NbCu<sub>2</sub>Al [P4/mmm]
functional: HSE06
electronic density of states near the Fermi level (within about 0.4 eV): 0.383 states/eV per atom

Ba<sub>3</sub>ScPb<sub>2</sub>O<sub>9</sub> [P-3m1]
functional: SG4
electronic density of states near the Fermi level (within about 0.4 eV): 0.676 states/eV per atom

D019 WIr3 [P63/mmc], Co substituting for W, 1 in 6
functional: HISS
electronic density of states near the Fermi level (within about 0.4 eV): 0.341 states/eV per atom
spin polarisation near the Fermi level: -15.80 %
total spin moment per cell: 2.846 Bohr magnetons
highest spin moment of any atom: 2.323 Bohr magnetons

Ba5Pd2Bi [Fmmm], neutral Pd interstitial, 32-atom cell
functional: vdW-DF3-opt2
electronic density of states near the Fermi level (within about 0.4 eV): 0.786 states/eV per atom

SrMg4In8 [C2/m]
functional: r2SCAN+rVV10
electronic density of states near the Fermi level (within about 0.4 eV): 0.387 states/eV per atom

Mg<sub>2</sub>ZrIr<sub>3</sub> [P2/m], Hf-on-Zr substitution (Hf<sub>Zr</sub>), 1 of 8 replaced
functional: LDA
electronic density of states near the Fermi level (within about 0.4 eV): 0.318 states/eV per atom

Sc<sub>2</sub>AgSi<sub>2</sub> [P4/mbm], neutral Xe interstitial defect (Xe<sub>i</sub>), supercell of 30 atoms
functional: BLYP
electronic density of states near the Fermi level (within about 0.4 eV): 0.427 states/eV per atom

Ti3Cu4Ge2 [P31m], neutral Cu-on-Ti antisite, 27-atom cell
functional: BEEF-vdW
electronic density of states near the Fermi level (within about 0.4 eV): 0.584 states/eV per atom

Mg2YAg [Cmcm], neutral Y-on-Mg antisite, 32-atom cell
functional: PBEsol
electronic density of states near the Fermi level (within about 0.4 eV): 0.684 states/eV per atom

Y4ScSe7 [Cm], neutral Y vacancy (site 1 of 4), 36-atom cell
functional: PBEsol
electronic density of states near the Fermi level (within about 0.4 eV): 0.075 states/eV per atom

NiSn2 [Fm-3m], neutral H interstitial, 24-atom cell
functional: r²SCAN
electronic density of states near the Fermi level (within about 0.4 eV): 0.347 states/eV per atom

BaLaAu4 [I-4m2], Cu substituting for Au (site 1 of 2), 1 in 20
functional: r2SCAN+SOC
electronic density of states near the Fermi level (within about 0.4 eV): 0.516 states/eV per atom

TaRuCu [I4mm]
functional: optPBE-vdW
electronic density of states near the Fermi level (within about 0.4 eV): 0.619 states/eV per atom

Y<sub>2</sub>IrNi<sub>3</sub> [R-3m], neutral Ir-site vacancy (V<sub>Ir</sub>), supercell of 24 atoms
functional: WC
electronic density of states near the Fermi level (within about 0.4 eV): 0.814 states/eV per atom

Ba<sub>4</sub>Au<sub>3</sub>Zn [Pmm2], neutral Au-on-Zn antisite (Au<sub>Zn</sub>), supercell of 32 atoms
functional: vdW-DF3-opt2
electronic density of states near the Fermi level (within about 0.4 eV): 0.744 states/eV per atom

NbRu<sub>2</sub>NiAl<sub>2</sub> [Amm2], Ga-on-Al substitution (Ga<sub>Al</sub>) (next to 4 Al, 2 Nb, 4 Ni and 4 Ru), x_Ga = 25%
functional: WC
electronic density of states near the Fermi level (within about 0.4 eV): 0.561 states/eV per atom

B2 NiAl [Pm-3m]
functional: LDA
electronic density of states near the Fermi level (within about 0.4 eV): 0.436 states/eV per atom

Sr<sub>2</sub>CaInN [P4/mmm]
functional: r²SCAN
electronic density of states near the Fermi level (within about 0.4 eV): 0.778 states/eV per atom

ZrZn3 [P63/mmc], Sc substituting for Zr, 1 in 6
functional: r²SCAN
electronic density of states near the Fermi level (within about 0.4 eV): 0.381 states/eV per atom

YRhZn [P31m], neutral Rh-on-Y antisite, 27-atom cell
functional: PBEsol
electronic density of states near the Fermi level (within about 0.4 eV): 0.505 states/eV per atom

WCr<sub>4</sub> [I4/m], neutral O interstitial defect (O<sub>i</sub>), supercell of 25 atoms
functional: r²SCAN
electronic density of states near the Fermi level (within about 0.4 eV): 0.764 states/eV per atom

Ba<sub>2</sub>TiNbO<sub>6</sub> [Fm-3m], neutral Nb-site vacancy (V<sub>Nb</sub>), supercell of 40 atoms
functional: r²SCAN
electronic density of states near the Fermi level (within about 0.4 eV): 0.214 states/eV per atom

ordered Ti<sub>5</sub>Al<sub>0.5</sub>Ga<sub>0.5</sub> [C2/m]
functional: LDA
electronic density of states near the Fermi level (within about 0.4 eV): 1.323 states/eV per atom

Sc<sub>2</sub>Co<sub>3</sub>Pt [R-3m], Zn-on-Co substitution (Zn<sub>Co</sub>), x_Zn = 16.7%
functional: LDA
electronic density of states near the Fermi level (within about 0.4 eV): 1.059 states/eV per atom
spin polarisation near the Fermi level: -25.26 %
total spin moment per cell: 2.861 Bohr magnetons
highest spin moment of any atom: 0.752 Bohr magnetons